Simulation summary

the hexagonal Y2Ge(10-10) surface in P-62m was studied in DFT-r2SCAN, where its surface energy equals 0.96 J/m².